Simulation summary

compound & space group & method & N(E) within ~0.2 eV of E_F [states/eV per atom] & isotropic shear modulus μ (Hill approximation) [GPa] & isotropic Young's modulus in the Voigt–Reuss–Hill (VRH) scheme [GPa] & elastic constant C11 [GPa] & elastic constant C12 [GPa] & elastic constant C13 [GPa] \\
\hline
NbAuAl & P63/mmc & PBEsol & 0.674 & 77.12 & 201.3 & 290.0 & 143.5 & 114.2 \\